{"compound": "free-standing (-111) slab of monoclinic (P21/c) HfO2 with 6 cation layers", "system": "bare slab, 2 Gd_Hf + 1 V_O per 44 Å² cell, Gd in the 2nd cation layer", "method": "one-shot HSE06 on r2SCAN+rVV10 orbitals and geometries", "remark": "the same calculation in r2SCAN+rVV10 missed its lab check", "dopant segregation energy relative to the middle of the slab (negative = favorable) [eV per Gd]": -0.344}
{"compound": "substrate-free ZrO2 film with a thickness of 6 cation layers, cut parallel to the (100) plane of the polar Pca21 crystal", "system": "polar axis [001], bare (1×2) slab, 2 Gd on Zr sites and 1 oxygen vacancy per 51 Å², dopants in the 2nd cation layer", "method": "one-shot HSE06 on r2SCAN+rVV10 orbitals and geometries", "remark": "the same calculation in r2SCAN+rVV10 missed its lab check; the doped film is only metastable; the doped film is only metastable with the dopants in the middle", "dopant segregation energy relative to the middle of the slab (negative = favorable) [eV per Gd]": -0.114}